* titanium monoarsenide [Fm-3m]: GGA-PBE (remark: without LO-TO splitting) highest phonon wavenumber at q = 0 (without LO–TO splitting) 260 cm⁻¹
* ordered GaTe0.5Se0.5 [P-6m2]: PBE+D3(BJ) unit-cell edge length a 3.935 angstrom, length of lattice vector c 16.28 angstrom, D_calc 5.263 g cm⁻³, average nearest-neighbour interatomic distance 2.517 angstrom, minimum distance from Ga to its nearest neighbors 2.439 angstrom, distance from Ga to its farthest first-shell neighbor 2.641 angstrom
* SnPtSe2S2, isolated sheet, +1.5% biaxial strain in its plane: HSE06@PBE valence band maximum below the vacuum level 6.05 eV
* LaYTa2O8 (lanthanum yttrium tantalum oxide) [P2]: GGA-PBEsol hole conductivity effective mass (directional harmonic mean) 2.041 m_e